Computed values

Rb₂VBr₂Cl₄ (space group I4/mmm, no. 139) by r2SCAN+U+rVV10 → cell volume per atom 28 A^3/atom
CeS₂Br₂ (space group C2/m, no. 12) by r2SCAN+rVV10 → cell volume per atom 30 A^3/atom
CsNa₂PSe₄ (space group I4̄2m, no. 121) by r2SCAN+rVV10 → cell volume per atom 30 A^3/atom
Cu₆Zn₈Al (space group R3̄, no. 148) by DFT-r2SCAN → cell volume per atom 14 A^3/atom
KBrF₆ (space group R3̄m, no. 166) by DFT-r2SCAN → cell volume per atom 15 A^3/atom
HfNbFe₂ (space group P4/mmm, no. 123) by DFT-r2SCAN → cell volume per atom 15 A^3/atom
Nb₄NiRh₄ (space group I4/mmm, no. 139) by DFT-r2SCAN → cell volume per atom 15 A^3/atom
Ca₅Cu₂Cd (space group I4/mcm, no. 140) by DFT-r2SCAN → cell volume per atom 29 A^3/atom
CuNpCl₅ (space group C2/c, no. 15) by r2SCAN+U+rVV10 → cell volume per atom 28 A^3/atom
Li₃PuS₃ (space group R3̄, no. 148) by DFT-r2SCAN → cell volume per atom 20 A^3/atom
Rb₃In₂Sb₃ (space group Cmcm, no. 63) by r2SCAN+rVV10 → cell volume per atom 37 A^3/atom
BaAlV2O8 (space group P-3m1) by DFT-r2SCAN → cell volume per atom 15 A^3/atom
Ca₂Ni₂Ir (space group C2/c, no. 15) by DFT-r2SCAN → cell volume per atom 19 A^3/atom
LaMg₂SnN (space group P4/mmm, no. 123) by DFT-r2SCAN → cell volume per atom 21 A^3/atom
Ni₂ZnP (space group Pnma, no. 62) by DFT-r2SCAN → cell volume per atom 12 A^3/atom
HfNb₅ (space group Cmmm, no. 65) by DFT-r2SCAN → cell volume per atom 19 A^3/atom